Calculated properties

tetragonal BiIn₃Hf₁₂ [P4/mmm, #123] by r2SCAN meta-GGA => 5d orbital population per Hf atom (occupied states) 3.1, occupied Hf 5d band centre relative to EF -1.64 eV, 5s orbital population per In atom (occupied states) 1.0, occupied In 5s band centre relative to EF -6.56 eV, 5p orbital population per In atom (occupied states) 2.5, occupied In 5p band centre relative to EF -2.74 eV
rhombohedral AlCr₈Nb₃ [R3m, #160] by r2SCAN meta-GGA => 4d orbital population per Nb atom (occupied states) 4.2, occupied Nb 4d band centre relative to EF -2.29 eV, 3d orbital population per Cr atom (occupied states) 5.2, occupied Cr 3d band centre relative to EF -2.05 eV, 3p orbital population per Al atom (occupied states) 2.3, occupied Al 3p band centre relative to EF -3.24 eV
orthorhombic PbBaCs₂Sb₂ [Pmc2₁, #26] by r²SCAN+rVV10 => 5p orbital population per Cs atom (occupied states) 5.9, barycentre of the filled part of the Cs 5p band referenced to the valence band edge Ev -10.10 eV, 5p orbital population per Ba atom (occupied states) 6.0, barycentre of the filled part of the Ba 5p band referenced to the valence band edge Ev -13.61 eV, 6s orbital population per Pb atom (occupied states) 1.8, barycentre of the filled part of the Pb 6s band referenced to the valence band edge Ev -8.29 eV
orthorhombic AgPt₂Ba₂ [Immm, #71] by r2SCAN meta-GGA => 5p orbital population per Ba atom (occupied states) 6.0, occupied Ba 5p band centre relative to EF -13.97 eV, 5d orbital population per Pt atom (occupied states) 9.4, occupied Pt 5d band centre relative to EF -2.72 eV, 4d orbital population per Ag atom (occupied states) 9.9, occupied Ag 4d band centre relative to EF -5.02 eV
LaAgAl5 [P4/mmm] by r2SCAN meta-GGA => 3p orbital population per Al atom (occupied states) 2.0, occupied Al 3p band centre relative to EF -3.37 eV
monoclinic CuN₂F₂ [C2/m, #12] by r²SCAN+rVV10 => 3d orbital population per Cu atom (occupied states) 9.1, barycentre of the filled part of the Cu 3d band referenced to the valence band edge Ev -1.78 eV, 2p orbital population per N atom (occupied states) 3.0, barycentre of the filled part of the N 2p band referenced to the valence band edge Ev -4.69 eV, 2p orbital population per F atom (occupied states) 5.7, barycentre of the filled part of the F 2p band referenced to the valence band edge Ev -3.99 eV
tetragonal CeBaNa₂F₈ [I4̄m2, #119] by r2SCAN meta-GGA => 5p orbital population per Ba atom (occupied states) 5.9, barycentre of the filled part of the Ba 5p band referenced to the valence band edge Ev -8.00 eV, 5d orbital population per Ce atom (occupied states) 1.1, barycentre of the filled part of the Ce 5d band referenced to the valence band edge Ev -2.18 eV, 4f orbital population per Ce atom (occupied states) 0.8, barycentre of the filled part of the Ce 4f band referenced to the valence band edge Ev -1.07 eV
tetragonal AlBiSr₂O₆ [I4/m, #87] by r2SCAN meta-GGA => 6s orbital population per Bi atom (occupied states) 0.9, barycentre of the filled part of the Bi 6s band referenced to the valence band edge Ev -9.08 eV, 6p orbital population per Bi atom (occupied states) 1.1, barycentre of the filled part of the Bi 6p band referenced to the valence band edge Ev -4.37 eV, 3p orbital population per Al atom (occupied states) 0.7, barycentre of the filled part of the Al 3p band referenced to the valence band edge Ev -3.64 eV